First-principles data

Compound, Symmetry, System, Functional, Remark, Defect formation energy [eV]
PbCdSn2Te4, P2/m, "neutral Te-site vacancy (next to 1 Cd, 2 Pb and 3 Sn), 32-atom host supercell, chemical potentials taken from the elemental phases", r²SCAN+rVV10+SOC, doubtful: it includes the strain energy of another functional's geometry, 2.14